DFT results

compound & symmetry & system & method & remark & highest-frequency Γ mode without LO–TO splitting [cm⁻¹] \\
\hline
tetragonal CoMn3Ni4 & P4/mmm, #123 & +2.4% [110] uniaxial strain & DFT-PBEsol & not the ground state; without LO-TO splitting & 286 \\
rhombohedral H3SBr & R3m, #160 & +3% [1-100] uniaxial strain & BEEF-vdW & doubtful: it relaxed to a cell whose proportions differ from the given one's by over 8%; without LO-TO splitting & 2191 \\
tetragonal BaSrWMoO8 & I-4, #82 & - & DFT-PBEsol & without LO-TO splitting & 922 \\
orthorhombic lithium tetraiodozincate (Li2ZnI4) & Cmmm, #65 & - & DFT-r2SCAN & doubtful: two programs disagree under PBEsol; without LO-TO splitting & 277 \\
tetragonal Cs2TeBr4I2 & I4/mmm, #139 & - & DFT-r2SCAN & without LO-TO splitting & 182 \\
rhombohedral B2PSb & R3m, #160 & +1.5% (0001) biaxial strain & DFT-r2SCAN & without LO-TO splitting & 757 \\
rhombohedral Zr3N2 & R-3m, #166 & at p = 4.5 GPa & HISS & without LO-TO splitting & 531 \\
trigonal CrGa2S4 & P-3m1, #164 & +0.75% (0001) biaxial strain & r2SCAN+rVV10 & without LO-TO splitting & 379 \\
monoclinic Al2BiSbTe4 & P2/m, #10 & at p = 1 GPa & DFT-r2SCAN & without LO-TO splitting & 248 \\
hexagonal Ti2CuAg3 & P-6m2, #187 & ε_biax = +1.5% in the (11-20) plane, all other strains zero & DFT-r2SCAN & without LO-TO splitting & 203 \\
monoclinic Sr2CP2BrI & Cm, #8 & - & DFT-PBEsol & without LO-TO splitting & 1278 \\
cubic Ca6SnO8 & Fm-3m, #225 & - & DFT-r2SCAN & without LO-TO splitting & 541 \\